Computed values

When InAlAsSb (space group P3m1) is calculated with PET-MAD-S 1.6 (machine-learned potential), the formation energy is -0.34 eV per atom.